Computed values

isolated Y atom dissolved interstitially in an amorphous Si-rich SiN:H dielectric (H atomic fraction 13%), net charge +3, mean of per-cell minimum-energy sites by r2SCAN (remark: this method missed its lab check; the glass is a bond-switching model) -> d_NN of Y 2.32 angstrom